When orthorhombic Mo3Cu in Cmmm is calculated with r2SCAN, the bulk modulus is 234 GPa.
We ran MACE-MPA-0 (machine-learned potential) on hexagonal BaIn2 in P63/mmc and found that its bulk modulus is 30 GPa.
We ran PET-OMAD-S (machine-learned potential) on tetragonal MgBeSe2 in P-4m2 and found that its bulk modulus is 58 GPa.
We ran HSE06 on tetragonal CoAg2Cu in P4/mmm and found that its bulk modulus is 102 GPa.
We ran PBEsol on Cd2Cu in P4/mmm and found that its bulk modulus is 87 GPa.
When monoclinic Ba2O8IBr3 in C2 is calculated with SevenNet-l3i5 (machine-learned potential) (remark: doubtful: the cell is unstable against strain in DFT), the bulk modulus is 16 GPa.
We ran PBEsol on orthorhombic Mg2CdZnO4 in Amm2 and found that its bulk modulus is 119 GPa.
When In3GaAlN5 in R3m is calculated with PET-MAD-S 1.6 (machine-learned potential), the bulk modulus is 156 GPa.
We ran PBEsol on trigonal RbMgSbCl6 in P312 and found that its bulk modulus is 16 GPa.
We ran HSE06 on hexagonal Sr2Ag6Al3Ga in P-6m2 and found that its bulk modulus is 65 GPa.
When monoclinic Cd4SSe2Te in Cm is calculated with SevenNet-0 (machine-learned potential), the bulk modulus is 41 GPa.
We ran rVV10 on triclinic BeZnI3Br in P1 and found that its bulk modulus is 12 GPa.
When orthorhombic InAlPSb in P2221 is calculated with HSE06, the bulk modulus is 62 GPa.
We ran PBEsol on tetragonal Ti3CuAl2 in P4/mmm and found that its bulk modulus is 127 GPa.
When rhombohedral K2TlAsCl6 in R3 is calculated with MACE-MPA-0 (machine-learned potential), the bulk modulus is 12 GPa.
When BeCu2GeTe2Se2 in C2 is calculated with PBEsol, the bulk modulus is 65 GPa.